First-principles data

Zn2BiNa3O6 [C2/m] by HSE06 → calculated direct gap E_g^dir 3.04 eV, mass density 6.01 g/cm3
Tc2CaSi2 [I4/mmm] by PBEsol → magnetization M 0.00 μB per atom
PaWBeB [P212121] by r²SCAN → r.m.s. velocity on the Fermi surface 1.78 10⁵ m/s
TeSeO4 [P21] by HSE06+D3 → calculated electronic band gap 4.12 eV